At the PBEsol level, MgNiTi2O6 (R3, #146) (-1% equibiaxial strain in (0001)) shows a net magnetic moment μ of 0.20 μB/atom.